vacancy-compensated Gd-doped Pca2₁ ZrO2, Gd on 6.25% of cation sites and vacancies on 1.56% of O sites, (111) film at 0% biaxial strain, one quasi-random Zr30Gd2O63 cell, uniform polarization reversal through the tetragonal structure | r²SCAN (remark: the same calculation in r2SCAN+rVV10 missed its lab check; real films switch at far lower fields) | intrinsic coercive field from the path's steepest slope (forward): 5.8 MV/cm | intrinsic coercive field from the path's steepest slope (backward): 4.7 MV/cm